We ran revPBE on GaBP2 [P3m1] (+1% uniaxial strain along [0001]) and found that its E_strain is 1.337 meV/atom and its axial stress under uniaxial loading (tensile positive) is 2.638 GPa. We ran SevenNet-l3i5 (machine-learned potential) on scheelite-type ZrGeO4 (+2.25% [001] uniaxial strain, lateral dimensions fixed) and found that its E_strain is 4.468 meV/atom and its axial stress under uniaxial loading (tensile positive) is 5.642 GPa. When MnB3O6 [Ibam] is calculated with PBE+U, the maximum atom-resolved spin moment is 4.530 μ_B. We ran PBE on AlCu intermetallic [Cmmm] (fixed CoCu cell) and found that its average nearest-neighbour interatomic distance is 2.452 Å and its avg. NN distance at the Al site (10 neighbors) is 2.508 Å. We ran PBEsol on Mn5S4Se [Cm] (on the lattice of Cd5S4Se) and found that its magnetic moment is 2.50 μB/atom. We ran PBEsol on zinc manganese oxide (Zn2Mn3O5) [I4/mmm] and found that its ρ is 6.091 g cm⁻³, its average nearest-neighbour interatomic distance is 2.135 Å, its a-axis length is 3.019 Å, its length of lattice vector c is 22.47 Å and its avg. NN distance at the Zn site (6 neighbors) is 2.164 Å. We ran PBEsol on TiMo2CN2 [P-3m1] (fixed TiNb2CN2 cell) and found that its out-of-plane (c-axis) ρλ product is 14.79 10⁻¹⁶ Ω m². We ran PBE+U on K2Mn2Ge2O7 [P-31m] and found that its maximum atom-resolved spin moment is 4.620 μ_B. We ran PBE+D4 on sodium lithium bismuth sulfide (NaLi2Bi3S6) [C2/m] and found that its computed lowest direct band-gap energy E_dir is 1.386 eV. We ran RPBE+D3 on ordered In0.5Al0.5N [P3m1] (+1% equibiaxial strain in (0001)) and found that its directional harmonic mean hole mass ⟨1/m_h*⟩⁻¹ is 0.442 m_e. When ordered Mg0.5Cd0.5S [R-3m] is calculated with PBE, the lowest optical phonon frequency at Γ (imaginary shown as negative) is 106.5 cm⁻¹. When a sheet of Bi2SeTe2 is calculated with PBE, the computed energy gap is 1.00 eV.